Calculated properties

At the r2SCAN level, the hafnium zirconium sulfide Hf₂ZrS₆ in Cm (-1% uniaxial strain parallel to [100]) shows a strain energy of 0.658 meV/atom and a longitudinal stress in uniaxial tension (+) or compression (−) of -0.916 GPa.

At the HSE06 level, the cesium rubidium lithium phosphide Cs₃RbLi₂P₂ in Pm (-3% uniaxial strain parallel to [100]) shows a calculated E_g^dir of 1.623 eV.

At the r²SCAN+D3(BJ)-ATM level, LiGeTaO₅ in C2/c shows a calculated VBM–CBM gap of 4.05 eV.

At the PBEsol level, SrCu4In in F-43m shows a lowest ω_opt(Γ) (< 0 if imaginary) of 95.51 cm⁻¹, an electron-phonon mass enhancement parameter λ of 0.317 and a mean free path of electrons at 300 K of 8.250 nm.